Task: estimate the PBEsol+U result for the (101̄0) face of Rb₂PuCl₆ (#164) (6.3 Å thin film).
Answer: largest spin moment on one atom 3.997 μB